1. Pd8Rh [I4/mmm], (110) surface plane, 5.8 Å film: vdW-DF2 work function 5.52 eV
2. AlO4W [Cmmm]: DFT-r2SCAN lattice constant a 6.333 Å, lattice constant b 6.638 Å, lattice constant c 2.825 Å